Computed values

| compound | space group | functional | cell length a [Å] | density ρ [g/cm3] | nearest-neighbor distance averaged over all atoms [Å] | mean Ge–neighbor distance (4 nearest neighbors) [Å] | experiment |
|---|---|---|---|---|---|---|---|
| diamond-cubic Ge | Fd-3m | r²SCAN | 5.675 | 5.279 | 2.457 | 2.457 | a = 5.658 Å (diamond cubic, high purity), density = 5.36 g/cm³ (diamond cubic) |